With DFT-r2SCAN, we obtain for Ge on N's site at the intrinsic stacking fault on (111) in GaN [F-43m] (charge -1) (remark: not checked against measurements) a dopant segregation energy at the site closest to the fault plane, taken from the side of the polar fault with the lower dopant energy, negative values meaning segregation is favored of 0.199 eV and a dopant segregation energy at the most favorable site near the fault, taken from the side of the polar fault with the lower dopant energy, negative values meaning segregation is favored of 0.060 eV.
Calculations on interstitial H near the interface of amorphous SiO2 on amorphous InGaZnO4 (4.1 Å into the amorphous SiO2 from interface 2, bonded to 1 O at charge +1, bonded to 1 Si at charge -1, Fermi level at the VBM of amorphous InGaZnO4, against H2 molecules) with DFT-r2SCAN (remark: one site in one model; not checked against measurements) yield a formation energy (q = +1) of -1.47 eV and a formation energy (q = 0) of 2.26 eV.
Calculations on a C atom (bonded to H, O and 2 C) of intact adsorbed AlMe2(OiPr) on clean Ir(111) (at a coverage of 0.98/nm²) with r2SCAN ΔSCF on r2SCAN+rVV10 geometries (remark: its lab check passed, but had no case like this; partly dissociated, with a bond stretched by over 18%) yield an E_B(C 1s) (E_F = 0, calibrated to one experimental line) of 285.62 eV.
Calculations on an N atom (in C4H12N2Si; bonded to 2 C and Si; accepting an H bond from O) of the adsorbed product of the step O-SiH(NMe2)2* + H → O-Si(NMe2)2* + H2 (earlier: SiH(NMe2)3 binds at O-H and loses NMe2 as HNMe2) on silanol-terminated SiO2 (α-cristobalite, (101) face) with 4.9 single ≡Si–OH sites per nm² (at a coverage of 0.61/nm²) with r2SCAN+rVV10 (remark: the product may have lower forms) yield a shortest N–C bond of 1.46 angstrom, a maximum bond distance r_max(N–C) of 1.47 angstrom, a N–Si bond length of 1.77 angstrom, a H···A contact length of the accepted hydrogen bond (D = O) of 1.63 angstrom and a height along the surface normal, measured from the adsorbate-free slab's topmost heavy atom of 1.7 angstrom.
With HISS, we obtain for the O-site N dopant in a-InGaZnO4 (O site originally coordinated by two Ga at 1.84 and 1.88 Å and one Zn at 2.03 Å) (remark: a learned potential made the glass; not checked against measurements, and a related check on crystals missed; a single hole may be bound too weakly; one site in one model) an effective correlation energy U of 0.30 eV.
With DFT-HSE06, we obtain for Zr on In's site next to a vacancy of In in bixbyite In2O3 [Ia-3] (in the lowest form on its migration path) (remark: a rival form or path lies close; not checked against measurements) a minimum principal component of the elastic dipole tensor, charge state -2, Fermi level at the valence band maximum (positive for expansion) of 3.9 eV, a middle of the three eigenvalues of the elastic dipole P, charge state q = -2, Fermi level pinned at the VBM, P > 0 for expansion of 5.0 eV and a largest principal value of the elastic dipole tensor in charge state -2 with the Fermi level at the VBM (positive for lattice expansion) of 9.4 eV.
With HSE06 on r2SCAN+rVV10 cells, we obtain for hydrogenated amorphous silicon carbide (SiC:H) with 42% H (remark: the glass is a bond-switching model) a calculated E_gap with localized tail states counted of 3.70 eV.
With r2SCAN+rVV10, we obtain for InMe3 adsorbed on fluorinated wurtzite ZnO(10-10), with 11.9 F per nm² (undissociated, 0.75 molecules/nm²) (remark: partly dissociated, with a bond stretched by over 18%; the surface is metastable, as it has a lower form; at best metastable, as a reacted form is lower in r2SCAN+rVV10; a bond of the surface opens) an adsorbate net charge from Bader analysis of 0.41 e and an adsorption-induced change in vacuum level, ΔE_vac of -1.34 eV.